An I atom (bonded to Ti, and to Co and Si of the surface; one of 2 alike) of intact adsorbed TiI4 on bare CoSi2(111), ending in a Si-Co-Si trilayer (coverage 0.91 per nm²) was studied in r2SCAN on r2SCAN+rVV10 geometries (remark: partly dissociated, with a bond stretched by over 18%; at best metastable, as a reacted form is lower), where its Bader charge of I (ground state) equals -0.32 e, its Bader charge of I (with the core hole, counting its charge) equals 0.03 e and its adsorbate's gain of Bader electrons with the core hole (which overstates the charge transfer) equals 0.75.
Within DFT-r2SCAN, Ti-doped polar orthorhombic ZrO2 (Pca2₁) with Ti on 12.5% of cation sites ((111) film biaxially strained by -2%, one Zr28Ti4O64 SQS, P reversal in 32 f.u., lowest path found, path unconstrained) (remark: not checked against measurements) is found to have a switching barrier of 19.9 meV per formula unit.